Computed values

monoclinic HfO2 with a fluorinated (001) face carrying bridging fluorine at an areal density of 7.6 nm⁻², Mo atom (bonded to 6 F, and to O of the surface) of intact adsorbed MoF6, θ = 0.95 nm⁻² by r2SCAN ΔSCF on r2SCAN+rVV10 geometries (remark: not checked against measurements; one of several forms of this termination; the surface is metastable, as it has a lower form; partly dissociated, with a bond stretched by over 18%; at best metastable, as a reacted form is lower; less sure for a transition metal in a compound) -> initial-state component of the Mo 3d5/2 binding energy shift with respect to Mo coordinated by 6 F atoms in gaseous MoF6 -0.14 eV
clean (111) surface of palladium, Mo atom (in Cl4Mo; bonded to 4 Cl, and to 4 Pd of the surface) of the adsorbed product of the step MoCl5 → MoCl4* + Cl*, θ = 0.95 nm⁻² by r2SCAN ΔSCF on r2SCAN+rVV10 geometries (remark: not checked against measurements; may be in another magnetic state; the product may have lower forms; less sure for a transition metal in a compound) -> initial-state part of the Mo 3d5/2 shift (relative to Mo bonded to 6 C in gaseous hexacarbonylmolybdenum, after adding the adsorbate-free surface's work function) 2.63 eV